Relaxed structures from a DFT study of CNH2 adsorbed on Al/Cu-terminated θ-CuAl2(101)

They can include metastable forms and reference structures, such as a clean host or a free molecule. Learned potentials proposed many of the starting structures, and made any amorphous part.

A slab (Al48CCu24H2N), relaxed in rev-vdW-DF2 with the first 30 atoms held:
76
Lattice="12.0884 0 0 -3.0221 11.6434 0 0 0 22.5" pbc="T T F"
Al 3.979 2.763 6
Al 10.023 2.763 6
Al 0.957 6.644 6
Al 7.001 6.644 6
Al -2.065 10.525 6
Al 3.979 10.525 6
Cu 0 1.254 6.348
Cu 6.044 1.254 6.348
Cu 3.022 5.135 6.348
Cu 9.066 5.135 6.348
Cu 0 9.016 6.348
Cu 6.044 9.016 6.348
Al 0.957 3.626 6.696
Al 7.001 3.626 6.696
Al 3.979 7.507 6.696
Al 10.023 7.507 6.696
Al 0.957 11.388 6.696
Al 7.001 11.388 6.696
Al 2.065 1.235 7.896
Al 8.11 1.235 7.896
Al -0.957 5.116 7.896
Al 5.088 5.116 7.896
Al 2.065 8.997 7.896
Al 8.11 8.997 7.896
Cu 3.022 3.607 8.244
Cu 9.066 3.607 8.244
Cu 0 7.488 8.244
Cu 6.044 7.488 8.244
Cu 3.022 11.369 8.244
Cu 9.066 11.369 8.244
Al 5.057 2.07 8.615
Al 11.12 2.084 8.586
Al 2.043 5.958 8.587
Al 8.102 5.962 8.595
Al -0.979 9.85 8.588
Al 5.074 9.85 8.585
Al 6.995 3.564 9.74
Al 3.985 7.445 9.747
Al 10.037 7.452 9.742
Al 0.968 3.571 9.755
Al 0.959 11.324 9.764
Al 7.017 11.338 9.751
Cu 9.074 2.039 10.146
Cu 6.035 5.924 10.132
Cu 3.007 9.809 10.137
Cu 2.981 2.038 10.161
Cu -0.017 5.919 10.15
Cu 9.053 9.812 10.151
Al 7.005 0.536 10.534
Al 10.074 4.346 10.49
Al 4.005 4.374 10.507
Al 7.014 8.246 10.484
Al 0.966 8.257 10.502
Al 0.828 0.548 10.597
Al 2.056 5.887 11.636
Al 5.039 9.733 11.627
Al -0.994 9.764 11.626
Al 5.086 2.038 11.689
Al 8.056 5.898 11.669
Cu 3.038 0.436 12.033
Cu 9.07 0.38 12.018
Al 10.996 2.094 11.984
Cu 6.07 4.324 12.032
Cu 3.042 8.194 12.029
Cu 9.098 8.167 12.017
Cu 0.063 4.353 12.057
Al 1.684 2.552 12.35
Al 8.17 3.121 12.296
Al -1.315 6.441 12.343
Al 4.715 6.425 12.34
Al 7.693 10.216 12.328
Al 1.665 10.288 12.337
C 9.533 2.146 13.37
N 9.473 1.756 14.658
H 10.176 1.137 15.064
H 8.681 1.973 15.261

A slab (Al48CCu24H2N), relaxed in rev-vdW-DF2 with the first 30 atoms held:
76
Lattice="12.0884 0 0 -3.0221 11.6434 0 0 0 22.5" pbc="T T F"
Al 3.979 2.763 6
Al 10.023 2.763 6
Al 0.957 6.644 6
Al 7.001 6.644 6
Al -2.065 10.525 6
Al 3.979 10.525 6
Cu 0 1.254 6.348
Cu 6.044 1.254 6.348
Cu 3.022 5.135 6.348
Cu 9.066 5.135 6.348
Cu 0 9.016 6.348
Cu 6.044 9.016 6.348
Al 0.957 3.626 6.696
Al 7.001 3.626 6.696
Al 3.979 7.507 6.696
Al 10.023 7.507 6.696
Al 0.957 11.388 6.696
Al 7.001 11.388 6.696
Al 2.065 1.235 7.896
Al 8.11 1.235 7.896
Al -0.957 5.116 7.896
Al 5.088 5.116 7.896
Al 2.065 8.997 7.896
Al 8.11 8.997 7.896
Cu 3.022 3.607 8.244
Cu 9.066 3.607 8.244
Cu 0 7.488 8.244
Cu 6.044 7.488 8.244
Cu 3.022 11.369 8.244
Cu 9.066 11.369 8.244
Al 5.05 2.08 8.608
Al 11.118 2.089 8.585
Al 2.064 5.976 8.581
Al 8.089 5.974 8.569
Al -0.987 9.829 8.564
Al 5.088 9.845 8.61
Al 10.033 7.437 9.723
Al 0.97 11.303 9.733
Al 0.955 3.577 9.771
Al 7.016 3.575 9.752
Al 3.997 7.444 9.751
Al 7.013 11.356 9.767
Cu 9.05 2.044 10.13
Cu 0.001 5.935 10.119
Cu 6.042 5.926 10.134
Cu 3.024 9.801 10.15
Cu 2.959 2.031 10.181
Cu 9.052 9.812 10.159
Al 6.96 0.504 10.501
Al 3.99 4.393 10.49
Al 10.045 4.419 10.483
Al 1.054 8.197 10.469
Al 6.997 8.271 10.515
Al 0.971 0.447 10.557
Al -0.917 9.645 11.543
Al 8.072 5.892 11.63
Al 5.022 2.057 11.67
Al 2.043 5.854 11.678
Al 5.078 9.733 11.688
Al 10.817 2.2 11.904
Cu 3.18 0.371 12.002
Cu 8.984 0.403 12.013
Cu 6.086 4.32 12.022
Cu 0.023 4.382 12.023
Cu 3.08 8.159 12.038
Cu 9.084 8.196 11.998
Al -1.34 6.444 12.33
Al 4.734 6.409 12.332
Al 7.836 10.442 12.318
C 0.258 1.034 12.403
Al 1.626 2.535 12.359
Al 7.701 2.517 12.355
Al 1.696 10.192 12.372
N -2.995 11.603 13.406
H -2.108 11.131 13.658
H 11.7 0.328 14.271

A slab (Al48CCu24H2N), relaxed in rev-vdW-DF2 with the first 30 atoms held:
76
Lattice="12.0884 0 0 -3.0221 11.6434 0 0 0 22.5" pbc="T T F"
Al 3.979 2.763 6
Al 10.023 2.763 6
Al 0.957 6.644 6
Al 7.001 6.644 6
Al -2.065 10.525 6
Al 3.979 10.525 6
Cu 0 1.254 6.348
Cu 6.044 1.254 6.348
Cu 3.022 5.135 6.348
Cu 9.066 5.135 6.348
Cu 0 9.016 6.348
Cu 6.044 9.016 6.348
Al 0.957 3.626 6.696
Al 7.001 3.626 6.696
Al 3.979 7.507 6.696
Al 10.023 7.507 6.696
Al 0.957 11.388 6.696
Al 7.001 11.388 6.696
Al 2.065 1.235 7.896
Al 8.11 1.235 7.896
Al -0.957 5.116 7.896
Al 5.088 5.116 7.896
Al 2.065 8.997 7.896
Al 8.11 8.997 7.896
Cu 3.022 3.607 8.244
Cu 9.066 3.607 8.244
Cu 0 7.488 8.244
Cu 6.044 7.488 8.244
Cu 3.022 11.369 8.244
Cu 9.066 11.369 8.244
Al 5.074 2.074 8.614
Al 11.099 2.074 8.593
Al 2.044 5.958 8.593
Al 8.099 5.976 8.591
Al -0.969 9.841 8.587
Al 5.092 9.853 8.592
Al 6.991 3.604 9.716
Al 3.982 7.456 9.747
Al 0.966 3.558 9.754
Al 10.048 7.434 9.758
Al 0.969 11.322 9.761
Al 7.017 11.321 9.819
Cu 9.025 2.036 10.148
Cu -0.017 5.91 10.144
Cu 6.018 5.934 10.124
Cu 3.021 9.819 10.148
Cu 9.069 9.782 10.136
Cu 3.007 2.041 10.152
Al 0.974 0.471 10.511
Al 7.043 0.503 10.534
Al 3.962 4.398 10.492
Al 10.011 4.352 10.527
Al 7.045 8.22 10.477
Al 0.963 8.257 10.502
Al 11.101 1.993 11.597
Al 5.081 9.72 11.604
Al -0.999 9.754 11.647
Al 5.061 2.03 11.672
Al 8.021 5.847 11.697
Al 2.006 5.886 11.663
Cu 3.056 0.43 12.037
Cu 0.026 4.29 12.035
Cu 5.974 4.368 12.019
Cu 9.117 8.13 12.025
Cu 3.035 8.204 12.027
Cu 9.177 0.35 12.14
Al 1.664 2.507 12.346
Al 7.763 2.809 12.26
Al 4.673 6.443 12.341
Al 1.656 10.273 12.341
Al -1.356 6.349 12.351
Al 7.74 10.151 12.362
C 8.816 1.684 13.475
N 9.232 1.823 14.716
H 9.824 1.12 15.167
H 9.015 2.643 15.288

A slab (Al48CCu24H2N), relaxed in rev-vdW-DF2 with the first 30 atoms held:
76
Lattice="12.0884 0 0 -3.0221 11.6434 0 0 0 22.5" pbc="T T F"
Al 3.979 2.763 6
Al 10.023 2.763 6
Al 0.957 6.644 6
Al 7.001 6.644 6
Al -2.065 10.525 6
Al 3.979 10.525 6
Cu 0 1.254 6.348
Cu 6.044 1.254 6.348
Cu 3.022 5.135 6.348
Cu 9.066 5.135 6.348
Cu 0 9.016 6.348
Cu 6.044 9.016 6.348
Al 0.957 3.626 6.696
Al 7.001 3.626 6.696
Al 3.979 7.507 6.696
Al 10.023 7.507 6.696
Al 0.957 11.388 6.696
Al 7.001 11.388 6.696
Al 2.065 1.235 7.896
Al 8.11 1.235 7.896
Al -0.957 5.116 7.896
Al 5.088 5.116 7.896
Al 2.065 8.997 7.896
Al 8.11 8.997 7.896
Cu 3.022 3.607 8.244
Cu 9.066 3.607 8.244
Cu 0 7.488 8.244
Cu 6.044 7.488 8.244
Cu 3.022 11.369 8.244
Cu 9.066 11.369 8.244
Al 5.089 2.083 8.609
Al 11.101 2.067 8.565
Al 2.029 5.962 8.607
Al 8.097 5.97 8.585
Al -0.958 9.857 8.582
Al 5.067 9.855 8.569
Al 0.971 3.541 9.733
Al 7.012 11.318 9.722
Al 7.014 3.594 9.768
Al 3.995 7.456 9.753
Al 10.023 7.458 9.772
Al 0.975 11.325 9.751
Cu 3.024 2.039 10.149
Cu 6.029 5.926 10.13
Cu 3.021 9.808 10.133
Cu 9.068 9.816 10.119
Cu 9.053 2.05 10.159
Cu -0.061 5.913 10.18
Al 1.055 0.434 10.469
Al 6.998 0.509 10.515
Al 3.941 4.384 10.501
Al 0.969 8.274 10.49
Al 7.024 8.299 10.483
Al 10.037 4.328 10.557
Al 11.173 1.883 11.542
Al 5.051 9.773 11.629
Al 5.079 1.971 11.688
Al 2.001 5.938 11.669
Al -0.978 9.735 11.679
Al 7.797 6.08 11.905
Cu 3.082 0.397 12.038
Cu 9.085 0.434 11.998
Cu 0.159 4.253 12
Cu 5.963 4.285 12.014
Cu 3.065 8.201 12.021
Cu 9.088 8.262 12.024
Al 7.834 2.676 12.321
Al 1.712 10.289 12.332
Al 7.727 10.324 12.33
Al 1.698 2.431 12.371
C 9.325 4.911 12.403
Al -1.396 6.415 12.359
Al 4.68 6.399 12.355
N 9.094 3.836 13.406
H 9.98 3.359 13.654
H 8.686 4.207 14.273

A slab (Al48CCu24H2N), relaxed in rev-vdW-DF2 with the first 30 atoms held:
76
Lattice="12.0884 0 0 -3.0221 11.6434 0 0 0 22.5" pbc="T T F"
Al 3.979 2.763 6
Al 10.023 2.763 6
Al 0.957 6.644 6
Al 7.001 6.644 6
Al -2.065 10.525 6
Al 3.979 10.525 6
Cu 0 1.254 6.348
Cu 6.044 1.254 6.348
Cu 3.022 5.135 6.348
Cu 9.066 5.135 6.348
Cu 0 9.016 6.348
Cu 6.044 9.016 6.348
Al 0.957 3.626 6.696
Al 7.001 3.626 6.696
Al 3.979 7.507 6.696
Al 10.023 7.507 6.696
Al 0.957 11.388 6.696
Al 7.001 11.388 6.696
Al 2.065 1.235 7.896
Al 8.11 1.235 7.896
Al -0.957 5.116 7.896
Al 5.088 5.116 7.896
Al 2.065 8.997 7.896
Al 8.11 8.997 7.896
Cu 3.022 3.607 8.244
Cu 9.066 3.607 8.244
Cu 0 7.488 8.244
Cu 6.044 7.488 8.244
Cu 3.022 11.369 8.244
Cu 9.066 11.369 8.244
Al 5.078 2.081 8.615
Al 11.11 2.076 8.588
Al 2.044 5.965 8.585
Al 8.1 5.963 8.593
Al -0.974 9.85 8.589
Al 5.064 9.843 8.579
Al 3.987 7.454 9.745
Al 10.037 7.459 9.737
Al 7.007 11.312 9.744
Al 0.967 3.564 9.751
Al 7.002 3.584 9.758
Al 0.959 11.331 9.758
Cu 9.057 2.039 10.129
Cu -0.019 5.918 10.132
Cu 2.995 9.805 10.139
Cu 3.003 2.045 10.154
Cu 6.041 5.92 10.167
Cu 9.041 9.789 10.15
Al 0.957 0.483 10.508
Al 7.011 0.478 10.508
Al 3.943 4.396 10.5
Al 10.014 4.385 10.505
Al 6.994 8.233 10.528
Al 0.938 8.271 10.5
Al 5.028 9.748 11.64
Al 5.054 1.986 11.664
Al 11.078 1.981 11.658
Al 1.988 5.902 11.659
Al -1.015 9.761 11.659
Al 8.015 5.885 11.77
Cu 3.029 0.428 12.037
Cu 9.082 0.406 12.017
Cu -0.001 4.303 12.02
Cu 3.001 8.207 12.024
Cu 9.077 8.164 12.036
Cu 5.928 4.309 12.07
Al 7.848 2.578 12.239
Al 1.644 2.513 12.342
Al 4.647 6.448 12.32
Al -1.28 6.468 12.318
Al 1.657 10.298 12.343
Al 7.692 10.26 12.331
C 7.874 4.369 13.118
N 8.057 4.565 14.439
H 7.965 5.487 14.867
H 8.349 3.818 15.07

A slab (Al48CCu24H2N), relaxed in rev-vdW-DF2 with the first 30 atoms held:
76
Lattice="12.0884 0 0 -3.0221 11.6434 0 0 0 22.5" pbc="T T F"
Al 3.979 2.763 6
Al 10.023 2.763 6
Al 0.957 6.644 6
Al 7.001 6.644 6
Al -2.065 10.525 6
Al 3.979 10.525 6
Cu 0 1.254 6.348
Cu 6.044 1.254 6.348
Cu 3.022 5.135 6.348
Cu 9.066 5.135 6.348
Cu 0 9.016 6.348
Cu 6.044 9.016 6.348
Al 0.957 3.626 6.696
Al 7.001 3.626 6.696
Al 3.979 7.507 6.696
Al 10.023 7.507 6.696
Al 0.957 11.388 6.696
Al 7.001 11.388 6.696
Al 2.065 1.235 7.896
Al 8.11 1.235 7.896
Al -0.957 5.116 7.896
Al 5.088 5.116 7.896
Al 2.065 8.997 7.896
Al 8.11 8.997 7.896
Cu 3.022 3.607 8.244
Cu 9.066 3.607 8.244
Cu 0 7.488 8.244
Cu 6.044 7.488 8.244
Cu 3.022 11.369 8.244
Cu 9.066 11.369 8.244
Al 5.057 2.067 8.564
Al 11.132 2.083 8.609
Al 2.052 5.971 8.585
Al 8.073 5.961 8.608
Al -0.977 9.855 8.57
Al 5.086 9.857 8.582
Al 7.014 3.541 9.733
Al 0.967 11.319 9.723
Al 0.969 3.594 9.767
Al 3.978 7.459 9.771
Al 10.038 7.456 9.753
Al 7.019 11.326 9.752
Cu -0.016 5.926 10.13
Cu 3.023 9.816 10.119
Cu 9.064 9.808 10.134
Cu 9.068 2.039 10.15
Cu 3.008 2.05 10.159
Cu 5.982 5.913 10.18
Al 7.098 0.435 10.47
Al 0.953 0.509 10.515
Al 9.983 4.385 10.502
Al 0.978 8.301 10.483
Al 7.013 8.274 10.49
Al 3.993 4.329 10.557
Al 5.127 1.884 11.543
Al -0.994 9.775 11.63
Al 11.123 1.971 11.687
Al 8.044 5.938 11.67
Al 5.066 9.735 11.678
Al 1.753 6.082 11.903
Cu 3.04 0.436 11.999
Cu 9.125 0.397 12.038
Cu -0.081 4.285 12.014
Cu 6.201 4.252 12.001
Cu 9.109 8.201 12.022
Cu 3.044 8.264 12.024
Al 1.794 2.681 12.318
Al 1.682 10.326 12.329
Al 7.756 10.29 12.332
Al 7.741 2.431 12.372
C 3.282 4.915 12.402
Al -1.365 6.398 12.355
Al 4.649 6.418 12.359
N 3.049 3.842 13.407
H 3.936 3.371 13.662
H 2.63 4.213 14.27
